First-principles data

We ran r2SCAN+rVV10 on PdSe2Cl6 (C2/c) and found that its energy of formation is -0.54 eV/atom.

We ran r2SCAN+rVV10 on rubidium hexachlorotechnetate(IV) (Fm-3m) and found that its nearest neighbours (Tc–Cl) is 2.36 Å and its nearest neighbours (Rb–Cl) is 3.49 Å.

We ran r2SCAN on ZnCuTi (P-6m2) (remark: metallic, and in good metals electrons carry most of the heat) and found that its bulk over shear modulus is 2.77, its longitudinal sound speed is 5.19 km/s, its transverse sound speed is 2.56 km/s, its mean sound speed is 2.87 km/s, its Debye temperature is 357 K and its minimum lattice thermal conductivity is 1.0 W/(m K).

We ran r2SCAN on Ta2Mo3 (R-3m) and found that its mean interband ε2 from 800 to 2500 nm is 42.